DFT results

Crystal; Space group; Case; Functional; Remark; Result
ytterbium platinum antimonide YbPtSb; F-43m, no. 216; neutral antisite Pt on the Yb sublattice, 24-atom supercell; HISS; -; electronic DOS in a window of about ±0.4 eV centered on the Fermi energy 0.596 states/eV per atom
tantalum molybdenum selenide TaMo₃Se₈; P-6m2, no. 187; -; r2SCAN+D3(BJ); -; electronic DOS in a window of about ±0.4 eV centered on the Fermi energy 0.200 states/eV per atom
TaMo2; P-3m1; neutral Mo vacancy (next to 8 Mo), 36-atom cell; HSEsol; -; electronic DOS in a window of about ±0.4 eV centered on the Fermi energy 0.513 states/eV per atom
2H-tantalum disulfide; -; La-on-Ta substitution, sublattice concentration 1/8; HSE06+D3(BJ); doubtful: the cells may differ in a second way, such as a distortion that only some of them made, so their differences needn't come from the stated change; electronic DOS in a window of about ±0.4 eV centered on the Fermi energy 0.267 states/eV per atom
CrSi₄P₄; P1, no. 1; -; DFT-PBEsol; -; "electronic DOS in a window of about ±0.4 eV centered on the Fermi energy 0.225 states/eV per atom; degree of spin polarisation around E_F -83.87 %; largest on-site spin moment 1.792 μ_B"
hafnium vanadium manganese silicide HfVMnSi₂; C2/m, no. 12; -; DFT (r2SCAN); -; "electronic DOS in a window of about ±0.4 eV centered on the Fermi energy 0.610 states/eV per atom; degree of spin polarisation around E_F -18.26 %; VRH shear modulus G 94.09 GPa; Young's modulus (Voigt–Reuss–Hill average) 234.6 GPa; largest on-site spin moment 0.862 μ_B; Voigt-Reuss-Hill Poisson ratio ν_VRH 0.247"
intermetallic MgPt₅Pd₂; C2/m, no. 12; Ag-on-Pd substitution, sublattice concentration 1/8; SCAN+rVV10; -; electronic DOS in a window of about ±0.4 eV centered on the Fermi energy 0.815 states/eV per atom
intermetallic Mg₁₂PtIn₃; P4/mmm, no. 123; neutral In self-interstitial, 32-atom supercell; DFT (r2SCAN); -; electronic DOS in a window of about ±0.4 eV centered on the Fermi energy 0.371 states/eV per atom
Ti3Ni2Si4; C2/m; Co substituting for Ni, 1 in 8; DFT-PBEsol; -; electronic DOS in a window of about ±0.4 eV centered on the Fermi energy 0.541 states/eV per atom
intermetallic Sr₂AuAl; R3m, no. 160; neutral vacancy on the Sr sublattice (site 2 of 2), 52-atom supercell; r2SCAN+SOC; -; electronic DOS in a window of about ±0.4 eV centered on the Fermi energy 0.766 states/eV per atom
In₆GaTe₆Se; Cm, no. 8; neutral vacancy on the Te sublattice (site 4 of 6), 42-atom supercell; DFT (LDA); -; electronic DOS in a window of about ±0.4 eV centered on the Fermi energy 0.370 states/eV per atom
Al2BNAs2; Cm; -; DFT (LDA); -; electronic DOS in a window of about ±0.4 eV centered on the Fermi energy 0.067 states/eV per atom
calcium platinum palladium boride CaPt₃PdB; P6/mmm, no. 191; -; MS0; -; electronic DOS in a window of about ±0.4 eV centered on the Fermi energy 0.447 states/eV per atom
intermetallic TiCu₃Zn₄; P4/mmm, no. 123; Pd-on-Cu substitution (site 3 of 3), sublattice concentration 1/12; BEEF-vdW; -; electronic DOS in a window of about ±0.4 eV centered on the Fermi energy 0.525 states/eV per atom
BaRh2Ge2; I4/mmm; -; DFT (r2SCAN); -; electronic DOS in a window of about ±0.4 eV centered on the Fermi energy 0.302 states/eV per atom
TaNb5W4Mo4; Amm2; -; hybrid DFT (HSE06); -; "electronic DOS in a window of about ±0.4 eV centered on the Fermi energy 0.515 states/eV per atom; Ta₃W₂Mo₂–Nb₃W₂Mo₂ mixing energy (Fmmm endmembers as reference) 0.246 meV per atom"
Bi₃Se₃O; P6₃/m, no. 176; neutral antisite Bi on the Se sublattice, 28-atom supercell; hybrid DFT (HSE06); doubtful; electronic DOS in a window of about ±0.4 eV centered on the Fermi energy 0.241 states/eV per atom
TaRu2Rh; P4/mmm; neutral Ta-on-Ru antisite, 32-atom cell; hybrid DFT (HSE06); -; electronic DOS in a window of about ±0.4 eV centered on the Fermi energy 0.668 states/eV per atom
copper aluminum phosphide Cu₅AlP; P4/mmm, no. 123; neutral H interstitial defect, 28-atom supercell; DFT (r2SCAN); -; electronic DOS in a window of about ±0.4 eV centered on the Fermi energy 0.265 states/eV per atom
intermetallic Ti₄IrAu; P4/mmm, no. 123; -; DFT (LDA); -; electronic DOS in a window of about ±0.4 eV centered on the Fermi energy 0.630 states/eV per atom
yttrium palladium arsenide YPdAs; P4/nmm, no. 129; neutral He interstitial defect, 24-atom supercell; hybrid DFT (HSE06); -; electronic DOS in a window of about ±0.4 eV centered on the Fermi energy 0.050 states/eV per atom
intermetallic LaYIrZn; F-43m, no. 216; -; DFT-PBEsol; -; electronic DOS in a window of about ±0.4 eV centered on the Fermi energy 0.593 states/eV per atom
intermetallic LaZn₅Ga₂; Immm, no. 71; Ge-on-Ga substitution, sublattice concentration 1/8; r2SCAN+D3(BJ)-ATM; -; electronic DOS in a window of about ±0.4 eV centered on the Fermi energy 0.248 states/eV per atom
ZrSnS2Se2; P-1; -; rVV10; -; electronic DOS in a window of about ±0.4 eV centered on the Fermi energy 0.297 states/eV per atom